{"compound": "rock salt MgO", "system": "titanium incorporated on the magnesium sublattice complexed with a magnesium-site vacancy, charge -1, spin 1/2, about Cs symmetry, nucleus: Ti with 6 O at 1.95 to 2.17 Å, part of the defect and with the most spin", "method": "PBEsol on HSE06 geometries", "remark": "not checked against measurements", "quadrupole coupling eQVzz/h of ⁴⁷Ti [MHz]": 31.5}
{"compound": "HfO2", "space_group": "Pca21, orthorhombic", "system": "titanium incorporated on the hafnium sublattice complexed with an oxygen-site vacancy, charge +1, spin 1/2, on the O site with 4 Hf at a mean 2.18 Å, about C1 symmetry, nucleus: Ti with 6 O at 1.91 to 2.30 Å, part of the defect and with the most spin", "method": "DD-PBE0 on HSE06 geometries", "remark": "not checked against measurements; the electron may be partly the host's own", "quadrupole coupling eQVzz/h of ⁴⁷Ti [MHz]": -7.32}
{"compound": "HfSiO4", "space_group": "I41/amd", "system": "Ti on Hf's site next to a vacancy of O, charge -2, spin 1, about Cs symmetry, nucleus: Ti with 6 O at 2.21 to 2.55 Å, part of the defect and with the most spin", "method": "r2SCAN on HSE06 geometries", "remark": "not checked against measurements", "quadrupole coupling eQVzz/h of ⁴⁷Ti [MHz]": -16.3}
{"compound": "w-AlN", "system": "titanium incorporated on the aluminum sublattice complexed with zinc incorporated on the aluminum sublattice, charge +1, spin 1/2, about Cs symmetry, nucleus: Ti with 4 N at 1.89 to 1.93 Å, part of the defect, 4.95 Å from the atom with the most spin", "method": "r2SCAN on HSE06 geometries", "remark": "not checked against measurements", "quadrupole coupling eQVzz/h of ⁴⁷Ti [MHz]": 11.8}
{"compound": "antiferrodistortive SrTiO3", "system": "mercury incorporated on the titanium sublattice, charge -1, spin 1/2, about C1 symmetry, nucleus: Ti with 6 O at 1.87 to 2.08 Å, 3.93 Å from the atom with the most spin", "method": "r2SCAN on HSE06 geometries", "remark": "this charge is never the stable one; some of the distortion may be the host's own", "quadrupole coupling eQVzz/h of ⁴⁷Ti [MHz]": -20.5, "net spin on the atom (in its Voronoi cell) [electrons]": 0.014}
{"compound": "rutile TiO2", "system": "tungsten incorporated on the titanium sublattice, charge 0, spin 1, about Cs symmetry, nucleus: Ti with 6 O at 1.99 to 2.06 Å, with the most spin", "method": "PBEsol on HSE06 geometries", "remark": "not checked against measurements", "quadrupole coupling eQVzz/h of ⁴⁷Ti [MHz]": 5.04}
{"compound": "β-Si3N4", "system": "antisite silicon on the nitrogen sublattice complexed with titanium incorporated on the silicon sublattice, charge 0, spin 1/2, on the N site with 3 Si at a mean 1.73 Å, about Cs symmetry, nucleus: Ti with 4 N at 2.15 to 2.52 Å and 1 Si at 2.32 Å, part of the defect and with the most spin", "method": "PBEsol on HSE06 geometries", "remark": "not checked against measurements", "quadrupole coupling eQVzz/h of ⁴⁷Ti [MHz]": 66.9}
{"compound": "4H-SiC", "system": "antisite silicon on the carbon sublattice complexed with titanium incorporated on the silicon sublattice, 4H polytype, charge +1, spin 1/2, on the quasi-cubic site of C and the quasi-cubic site of Si, about C3v symmetry, nucleus: Ti with 4 C at 1.97 to 2.16 Å and 4 Si at 2.49 to 2.57 Å, part of the defect, 2.49 Å from the atom with the most spin", "method": "HSE", "remark": "not checked against measurements", "quadrupole coupling eQVzz/h of ⁴⁷Ti [MHz]": 25.7, "field-gradient asymmetry η": 0.00}
{"compound": "bixbyite In2O3", "space_group": "Ia-3", "system": "Ti on In's site next to Zn on In's site, charge +1, spin 1/2, on the In site with 6 O at a mean 2.19 Å and the In site with 6 O at a mean 2.19 Å, about C1 symmetry, nucleus: Ti with 6 O at 1.88 to 2.16 Å, part of the defect, 5.7 Å from the atom with the most spin", "method": "DD-PBE0 on HSE06 geometries", "remark": "not checked against measurements; a lower, rearranged state exists", "quadrupole coupling eQVzz/h of ⁴⁷Ti [MHz]": -23.5}